Task: estimate the r²SCAN result for La2Cu5Ga3 (space group P4mm).
Answer: magnetization M 0.00 μB/atom

Q: What does an optimally tuned hybrid (PBE-based) give for ordered Mg0.25Zn0.75O (space group Cm)?
A: The short-range HFX fraction αSR (tuned) is 31.6 % and the quadratic spread of the Wannier function used to tune the functional is 0.87 Å².

Task: estimate the r²SCAN result for CaFeSi (space group P4/nmm).
Answer: G 44 GPa and Young's modulus E 106 GPa

Q: What does r2SCAN+rVV10 give for PbSi3 (space group P-4m2)?
A: The volumetric mass density is 5.01 g/cc, the energy relative to the most stable decomposition products is 295 meV atom⁻¹, the cohesion energy is 4.09 eV/atom and the DOS at the Fermi level is 0.04 per eV per atom.

Task: estimate the r²SCAN result for the (100) olivine Cd2GeO4 surface.
Answer: IP 6.15 eV

Task: estimate the the study of a defect (r2SCAN+rVV10, along one configuration coordinate) result for Ge on S's site in HgCd3S4 (space group P-43m).
Answer: defect Huang-Rhys factor S 68.2

Q: What does r²SCAN give for interstitial B in VMoC (space group P3m1) (remark: with one C atom pushed out of its site)?
A: The binding energy of an extra boron atom to the host lattice is 0.00 eV and the ΔV on adding one B atom is 4.2 Å3.

Task: estimate the r²SCAN result for CaAu5 (space group F-43m).
Answer: volumetric mass density 14.38 g/cc, energy relative to the most stable decomposition products 1 meV atom⁻¹, cohesion energy 3.64 eV/atom and DOS at the Fermi level 0.25 per eV per atom

Q: What does r2SCAN, over all directions give for CaBi2Se4 (space group R-3m)?
A: The me* is 0.23 m_e.

Q: What does r2SCAN+rVV10 give for CdSeO3 (space group Pnma)?
A: The magnetization M is 0.00 μB/atom.

Task: estimate the r²SCAN result for Sr2FeAlO6 (space group P4/mmm).
Answer: compression modulus 170 GPa

Q: What does r²SCAN give for Zn35VO36 (space group P3m1)?
A: The E_form is -1.65 eV/atom.